Simulation summary

PBEsol ΔSCF on r2SCAN+rVV10 geometries gives a surface W atom (bonded to H and 10 W, and to C and Pt of the adsorbate; 0.1 Å above the adsorbate-free surface's top heavy atom) beside reacted Pt(MeCp)Me3 (split into C8H13Pt (on W) and CH3 (on W)) on clean (110) surface of tungsten (coverage 0.88 per nm²) (remark: its lab check passed, but had no case like this; other products may be lower) a W 4f7/2 binding energy (referenced to the Fermi level, calibrated to one measured line) of 31.35 eV and a ΔEB(W 4f7/2) relative to the substrate line of -0.04 eV.
r2SCAN+rVV10 predicts that Zn and Ti co-doped wurtzite Al0.67Sc0.33N (4.17% and 4.17% of cation sites, respectively) (stress-free, one quasi-random Al28Sc16Ti2Zn2N48 cell, uniform polarization reversal through the layered hexagonal structure) has a mean anion travel with respect to the cation sublattice of 1.032 Å and an average dynamical charge per anion along the switching path of -3.04 e.
RPBE//r2SCAN+rVV10 predicts that an inhibitor layer of methanethiol (bound by MeSH → CH3S* + ½ H2) on bare copper(111) (1.48 nm² cell) (remark: r2SCAN+rVV10 missed its lab check on layers' densities and losses) has a stepwise reaction energy per added molecule for a coverage increase from 4 to 4.7 molecules/nm² of -0.09 eV, a stepwise reaction energy per added molecule for a coverage increase from 4.7 to 5.4 molecules/nm² of 0.01 eV, a stepwise reaction energy per added molecule for a coverage increase from 5.4 to 6.1 molecules/nm² of 0.05 eV and a stepwise reaction energy per added molecule for a coverage increase from 6.1 to 6.7 molecules/nm² of 1.60 eV.
CCSD(T)//ωB97X-D3(BJ) gives the gas-phase dissociation TMDSO → CH3SiHOSiH(CH3)2 + CH3 (parent molecule: 1,1,3,3-tetramethyldisiloxane) (remark: not checked against measurements) a bond dissociation energy (BDE) at 0 K of 3.97 eV.